First-principles data

Q: What does DFT-PBEsol give for a (10-10)-oriented Fe3Re surface (space group P63/mmc) (8.7 Å film) (remark: doubtful)?
A: The surface energy is 3.8 J/m2.

Task: estimate the DFT-PBEsol result for the (10-10) surface of Pb3S2Se (space group P-3m1) (7.3 Å film).
Answer: surface energy 0.4 J/m2

Task: estimate the PET-OMAD-S+D3(BJ) (machine-learned potential) result for the (110) surface of SrCa (space group P4/mmm) (8.6 Å film).
Answer: surface energy 0.5 J/m2

Task: estimate the DFT-PBE result for a (010)-oriented AuMn3Pd2 surface (space group Cmmm) (12.0 Å film) (remark: doubtful: it includes the strain energy of another functional's geometry).
Answer: surface energy 1.5 J/m2

Q: What does DFT-PBEsol give for a (0001)-oriented hcp Pd surface (13.9 Å film) (remark: doubtful: it includes the strain energy of another functional's geometry)?
A: The surface energy is 1.6 J/m2.
In experiments on Pd (fcc, Fm-3m), the mean surface energy is 2.1 J/m².

Q: What does PET-MAD-S 1.6 (machine-learned potential) give for a (10-10)-oriented AlN2Zr surface (space group P-3m1) (7.8 Å film)?
A: The surface energy is 2.1 J/m2.

Task: estimate the DFT (LDA) result for a (110)-oriented B2 AgSc surface (9.7 Å film) (remark: doubtful: it includes the strain energy of another functional's geometry).
Answer: surface energy 1.3 J/m2

Q: What does DFT-PBEsol give for a (001)-oriented bcc K surface (15.6 Å film)?
A: The surface energy is 0.1 J/m2.
Experiment gives K (bcc, Im-3m) a mean surface energy of 0.149 J/m².

Task: estimate the PET-OMat-S (machine-learned potential) result for a (110)-oriented Al2CoNi surface (space group P4/mmm) (8.0 Å film).
Answer: surface energy 1.8 J/m2

Task: estimate the DFT-PBEsol result for a (100)-oriented NiPtSi2 surface (space group Pmn21) (5.2 Å film).
Answer: surface energy 1.9 J/m2

Q: What does PBEsol+U give for a (100)-oriented HfO4Ti surface (space group I-4m2) (5.9 Å film)?
A: The surface energy is 1.0 J/m2.

Q: What does DFT-PBE give for a (11-20)-oriented BiLi2NbO6 surface (space group R-3) (5.3 Å film)?
A: The surface energy is 0.7 J/m2.

Task: estimate the PBE+D3(BJ) result for a (11-20)-oriented CuPt-ordered AlAs2Ga surface (space group R3m) (14.0 Å film) (remark: doubtful: it includes the strain energy of another functional's geometry).
Answer: surface energy 0.9 J/m2

Task: estimate the DFT (LDA) result for a (10-10)-oriented C6Li surface (space group P6/mmm) (14.9 Å film) (remark: doubtful: it includes the strain energy of another functional's geometry).
Answer: surface energy 4.2 J/m2

Q: What does DFT-PBE give for a (010)-oriented ZrSi2-type Ge2Hf surface (22.1 Å film) (remark: doubtful: it includes the strain energy of another functional's geometry)?
A: The surface energy is 1.2 J/m2.

Q: What does DFT (LDA) give for the (100) surface of ZrTiSi2 (space group Pmn21) (7.4 Å film) (remark: doubtful: it includes the strain energy of another functional's geometry)?
A: The surface energy is 2.2 J/m2.

Task: estimate the DFT-PBEsol result for a (10-10)-oriented GaN surface (11.0 Å film).
Answer: surface energy 1.8 J/m2

Task: estimate the DFT (LDA) result for a (100)-oriented Ag2PdSn surface (space group Pmmn) (4.6 Å film).
Answer: surface energy 1.1 J/m2

Q: What does DFT (LDA) give for a (11-20)-oriented Al3As4In2Sb surface (space group R3m) (8.4 Å film) (remark: doubtful: it includes the strain energy of another functional's geometry)?
A: The surface energy is 0.7 J/m2.

Task: estimate the rVV10 result for a (001)-oriented C49-Si2Ti surface (3.6 Å film) (remark: doubtful: it includes the strain energy of another functional's geometry).
Answer: surface energy 1.7 J/m2

Task: estimate the PET-MAD-S 1.6 (machine-learned potential) result for the (10-10) surface of HfZr (space group R-3m) (3.7 Å film).
Answer: surface energy 1.7 J/m2

Task: estimate the PBE+D3 result for a (110)-oriented chalcopyrite AlCuS2 surface (space group I-42d) (9.4 Å film) (remark: doubtful: it includes the strain energy of another functional's geometry).
Answer: surface energy 0.8 J/m2

Task: estimate the DFT-PBE result for a (10-10)-oriented GeN6Si2Zn3 surface (space group P31m) (9.4 Å film).
Answer: surface energy 1.0 J/m2

Q: What does SevenNet-l3i5 (machine-learned potential) give for a (100)-oriented rutile IrO2 surface (4.5 Å film)?
A: The surface energy is 1.5 J/m2.

Q: What does MACE-MPA-0+D3(BJ) (machine-learned potential) give for a (001)-oriented Al2Ga2O8Si surface (space group C2/m) (22.4 Å film)?
A: The surface energy is 1.7 J/m2.

Task: estimate the DFT-PBE result for a (11-20)-oriented O3-FeNaO2 surface (9.2 Å film) (remark: not the ground state).
Answer: surface energy 0.6 J/m2

Task: estimate the DFT-PBEsol result for a (001)-oriented pyrite P2Pt surface (8.5 Å film).
Answer: surface energy 1.7 J/m2

Task: estimate the PBEsol+D3(BJ) result for a (100)-oriented Ga2InN3 surface (space group Cmc21) (9.9 Å film) (remark: doubtful: it includes the strain energy of another functional's geometry).
Answer: surface energy 2.1 J/m2

Q: What does WC give for a (110)-oriented Nb3Ta surface (space group Fm-3m) (11.7 Å film) (remark: doubtful: it includes the strain energy of another functional's geometry)?
A: The surface energy is 2.4 J/m2.

Q: What does DFT-PBE give for the (110) surface of B2 TiOs (space group Pm-3m) (10.8 Å film) (remark: doubtful: it includes the strain energy of another functional's geometry)?
A: The surface energy is 2.9 J/m2.

Q: What does DFT-PBEsol give for a (11-20)-oriented AlO3Y surface (space group R-3c) (10.5 Å film)?
A: The surface energy is 1.4 J/m2.

Q: What does DFT-r2SCAN give for a (001)-oriented AlW2 surface (space group Fmmm) (19.6 Å film) (remark: doubtful: it includes the strain energy of another functional's geometry)?
A: The surface energy is 4.0 J/m2.